DFT results

With detailed balance with unit sticking on rev-vdW-DF2, we obtain for CH3CH2CH2N(CH3)CH3 adsorbed on Al/Cu-terminated θ-CuAl2(101) (remark: this method missed its lab check on binding energies) a log10 of the desorption rate constant in s⁻¹ (200 °C) of 6.1, a log10 of the desorption rate constant in s⁻¹ (300 °C) of 8.0 and a log10 of the desorption rate constant in s⁻¹ (400 °C) of 9.4.
Calculations on PtF2 on Pt(111) with detailed balance with unit sticking on optB88-vdW//rev-vdW-DF2 (remark: the same calculation in rev-vdW-DF2 missed its lab check on binding energies) yield a log10 of the desorption rate constant in s⁻¹ (200 °C) of -12.3, a log10 of the desorption rate constant in s⁻¹ (300 °C) of -7.3 and a log10 of the desorption rate constant in s⁻¹ (400 °C) of -3.8.
With detailed balance with unit sticking on optB88-vdW//rev-vdW-DF2, we obtain for CH3NCH2 adsorbed on RuAl(110) exposing both Al and Ru atoms (remark: the same calculation in rev-vdW-DF2 missed its lab check on binding energies) a log10 of the desorption rate constant in s⁻¹ (200 °C) of -1.0, a log10 of the desorption rate constant in s⁻¹ (300 °C) of 2.3 and a log10 of the desorption rate constant in s⁻¹ (400 °C) of 4.6.
With detailed balance with unit sticking on rev-vdW-DF2, we obtain for SiCl2I2 adsorbed on Si-terminated Mo5Si3(110) (remark: this method missed its lab check on binding energies) a log10 of the desorption rate constant in s⁻¹ (200 °C) of 9.4, a log10 of the desorption rate constant in s⁻¹ (300 °C) of 10.6 and a log10 of the desorption rate constant in s⁻¹ (400 °C) of 11.5.
With detailed balance with unit sticking on r2SCAN+rVV10//rev-vdW-DF2, we obtain for Al(C2H5)F2 adsorbed on the Al-terminated NiAl(100) surface (remark: the same calculation in rev-vdW-DF2 missed its lab check on binding energies) a log10 of the desorption rate constant in s⁻¹ (200 °C) of -12.8, a log10 of the desorption rate constant in s⁻¹ (300 °C) of -7.5 and a log10 of the desorption rate constant in s⁻¹ (400 °C) of -3.8.
With detailed balance with unit sticking on optB88-vdW//rev-vdW-DF2, we obtain for N2H4 adsorbed on Rh(100) (remark: the same calculation in rev-vdW-DF2 missed its lab check on binding energies) a log10 of the desorption rate constant in s⁻¹ (200 °C) of 0.3, a log10 of the desorption rate constant in s⁻¹ (300 °C) of 3.2 and a log10 of the desorption rate constant in s⁻¹ (400 °C) of 5.2.
With detailed balance with unit sticking on r2SCAN+rVV10//rev-vdW-DF2, we obtain for CH3C(CH2)CH3 on η2-CuAl(001) with mixed Al/Cu termination (cell axes ordered b < c < a) (remark: the same calculation in rev-vdW-DF2 missed its lab check on binding energies) a log10 of the desorption rate constant in s⁻¹ (200 °C) of 6.3, a log10 of the desorption rate constant in s⁻¹ (300 °C) of 8.3 and a log10 of the desorption rate constant in s⁻¹ (400 °C) of 9.6.
Calculations on ZrF4 adsorbed on Al-terminated D023-ZrAl3(110) with detailed balance with unit sticking on RPBE//rev-vdW-DF2 (remark: the same calculation in rev-vdW-DF2 missed its lab check on binding energies) yield a log10 of the desorption rate constant in s⁻¹ (200 °C) of 7.1, a log10 of the desorption rate constant in s⁻¹ (300 °C) of 8.9 and a log10 of the desorption rate constant in s⁻¹ (400 °C) of 10.2.
With detailed balance with unit sticking on RPBE//rev-vdW-DF2, we obtain for Si-terminated HfSi(210) (lattice constants b < c < a) with adsorbed HfF4 (remark: the same calculation in rev-vdW-DF2 missed its lab check on binding energies) a log10 of the desorption rate constant in s⁻¹ (200 °C) of 6.8, a log10 of the desorption rate constant in s⁻¹ (300 °C) of 8.6 and a log10 of the desorption rate constant in s⁻¹ (400 °C) of 9.8.
Calculations on HI adsorbed on Ti5Si3(0001) exposing both Si and Ti atoms with detailed balance with unit sticking on rev-vdW-DF2 (remark: this method missed its lab check on binding energies; the program warned about an electronic state; some starts fell apart, so it may be short-lived) yield a log10 of the desorption rate constant in s⁻¹ (200 °C) of 6.2, a log10 of the desorption rate constant in s⁻¹ (300 °C) of 7.7 and a log10 of the desorption rate constant in s⁻¹ (400 °C) of 8.7.
Calculations on CH2CHNH2 adsorbed on Al-terminated Ni2Al3(10-11) with detailed balance with unit sticking on optB88-vdW//rev-vdW-DF2 (remark: the same calculation in rev-vdW-DF2 missed its lab check on binding energies) yield a log10 of the desorption rate constant in s⁻¹ (200 °C) of -6.0, a log10 of the desorption rate constant in s⁻¹ (300 °C) of -1.7 and a log10 of the desorption rate constant in s⁻¹ (400 °C) of 1.2.
Calculations on SiI3N(C(CH3)(NCH(CH3)2))(CH(CH3)2) adsorbed on Ni/Si-terminated NiSi(010) (axes b < a < c) with detailed balance with unit sticking on optB88-vdW//rev-vdW-DF2 (remark: the same calculation in rev-vdW-DF2 missed its lab check on binding energies; the surface itself rearranges; a lower, chelated state may have been missed) yield a log10 of the desorption rate constant in s⁻¹ (200 °C) of 8.0, a log10 of the desorption rate constant in s⁻¹ (300 °C) of 9.8 and a log10 of the desorption rate constant in s⁻¹ (400 °C) of 11.0.
Calculations on SiH3CH3* on TiSi2(131) (C54 phase, Si/Ti termination, cell with a < b < c) with detailed balance with unit sticking on r2SCAN+rVV10//rev-vdW-DF2 (remark: the same calculation in rev-vdW-DF2 missed its lab check on binding energies) yield a log10 of the desorption rate constant in s⁻¹ (200 °C) of 3.5, a log10 of the desorption rate constant in s⁻¹ (300 °C) of 5.7 and a log10 of the desorption rate constant in s⁻¹ (400 °C) of 7.3.
With detailed balance with unit sticking on rev-vdW-DF2, we obtain for adsorbed Al(CH3CH(CH2)CH3)2[MeC(NMe)2] on the aluminum/iridium-terminated (110) surface of IrAl (Me-amd: N,N'-dimethylacetamidinate) (remark: this method missed its lab check on binding energies) a log10 of the desorption rate constant in s⁻¹ (200 °C) of -2.9 and a log10 of the desorption rate constant in s⁻¹ (300 °C) of 1.3.
Calculations on the cyclic surface species cyclo[CH(SiI3)CHCHCHCH] on the mixed cobalt/silicon-terminated CoSi2(110) face with detailed balance with unit sticking on rev-vdW-DF2 (remark: this method missed its lab check on binding energies) yield a log10 of the desorption rate constant in s⁻¹ (200 °C) of 2.4, a log10 of the desorption rate constant in s⁻¹ (300 °C) of 5.6 and a log10 of the desorption rate constant in s⁻¹ (400 °C) of 7.8.
Calculations on (CH3)3CNH2 adsorbed on Hf/N-terminated HfN(100) with detailed balance with unit sticking on optB88-vdW//rev-vdW-DF2 (remark: the same calculation in rev-vdW-DF2 missed its lab check on binding energies) yield a log10 of the desorption rate constant in s⁻¹ (200 °C) of 2.9, a log10 of the desorption rate constant in s⁻¹ (300 °C) of 5.3 and a log10 of the desorption rate constant in s⁻¹ (400 °C) of 6.9.